formula & case & method & remark & mean initial-state O 1s binding-energy shift (relative to the same atoms without the defect) [eV] \\
\hline
amorphous InGaZnO4 (cooled at 270 K/ps) & 19 O atoms (those within 4 Å of the defect) at an O vacancy holding one H (charge -1; as H on metal; the missing O was bonded to 2 In and 1 Ga; nearest metals Zn at 1.7 Å, In at 2.0 Å, In at 2.5 Å, Zn at 3.0 Å and Ga at 3.5 Å) & r2SCAN meta-GGA & not checked against measurements; a learned potential made the glass; it may ionize in a larger cell; metals trap two of the electrons, and in HSE06 such forms are almost never as stable as charge +1; without the cell's charged background, about 0.2 eV higher per unit of positive charge & -0.14 \\